Calculated properties

LaAu9Zn3 [P-1], neutral Au interstitial, 26-atom cell
functional: PBEsol
electronic density of states near the Fermi level (within about 0.4 eV): 0.339 states/eV per atom

SrCu intermetallic [No. 166], (11$\bar{2}$0) surface plane, 8.5 Å thick film
functional: HSE06
remark: doubtful
electronic density of states near the Fermi level (within about 0.2 eV): 0.392 states/eV per atom

TiSn3S6Se2 [P3m1], neutral Se vacancy (site 1 of 2), 36-atom cell, from the pure elements
functional: HSE06+D3(BJ)
remark: doubtful: it includes the strain energy of another functional's geometry
formation enthalpy: 1.7 eV

Sb$_{6}$S$_{3}$Se$_{2}$Te$_{4}$ [No. 8], 2D slab, 1 ML
functional: PBEsol+D3(BJ)
remark: doubtful
electron affinity: 4.3 eV

Nb$_{2}$PtRh$_{5}$ intermetallic [No. 42], small pair separation
functional: r2SCAN+SOC
remark: doubtful: the average over energy may be far from the value at the Fermi level itself, and can even change the other way
electronic density of states near the Fermi level (within about 0.4 eV): 0.570 states/eV per atom

ScInAl2N4 [P3m1], neutral In-on-Sc antisite (site 2 of 2), 48-atom cell, from the pure elements
functional: PBEsol
formation enthalpy: 3.5 eV

CaOBr, substitutional tellurium impurity at the bromine site ($\mathrm{Te_{Br}}$) in a sheet, sublattice concentration 1/8
functional: PBEsol
remark: doubtful: the cell isn't fully relaxed
substitution energy: 3.1 eV

Y$_{3}$NiIn$_{5}$ intermetallic [No. 189], (10$\bar{1}$0) surface plane, 12.8 Å thick film
functional: vdW-DF-cx
electronic density of states near the Fermi level (within about 0.2 eV): 0.552 states/eV per atom